Q: What does B3LYP-D4/C-PCM with 12 explicit outer waters give for the monoanion [InCl₃(OH)(H₂O)₂]⁻ in water solution (octahedral, singlet)?
A: The average indium–chlorine bond length is 2.544 Å, the average In–O(hydroxide) bond length is 2.134 Å, the mean indium–oxygen distance for inner-sphere water ligands is 2.272 Å, the number of hydrogen bonds accepted from the solute by outer-shell water molecules is 5 and the number of hydrogen bonds donated to the solute by outer-shell water molecules is 6.

Task: estimate the B3LYP-D4/C-PCM with 12 explicit outer waters result for the neutral complex [InCl₂(OH)(H₂O)₃] in water (octahedral, singlet).
Answer: average indium–chlorine bond length 2.516 Å, average In–O(hydroxide) bond length 2.122 Å, mean indium–oxygen distance for inner-sphere water ligands 2.269 Å, number of hydrogen bonds accepted from the solute by outer-shell water molecules 7 and number of hydrogen bonds donated to the solute by outer-shell water molecules 5

Task: estimate the B3LYP-D4/C-PCM with 12 explicit outer waters result for [InCl(H₂O)₅]²⁺ dissolved in water (octahedral, singlet).
Answer: average indium–chlorine bond length 2.446 Å, mean indium–oxygen distance for inner-sphere water ligands 2.227 Å, number of hydrogen bonds accepted from the solute by outer-shell water molecules 10 and number of hydrogen bonds donated to the solute by outer-shell water molecules 2